Simulation summary

- InGaZnO4 in P2/m, Ga on Zn's site, Ga and Zn ordered in rows, charge +1, atom: Zn with 5 O at 1.95 to 2.42 Å, 3.3 Å from the defect: r2SCAN ΔSCF (remark: such values missed their lab check, which had only other elements) Zn 2p core-level shift relative to the perfect crystal 0.46 eV, Zn 2p initial-state CLS vs. defect-free bulk 0.47 eV, final-state term of the Zn 2p CLS (referenced to the defect-free bulk) -0.01 eV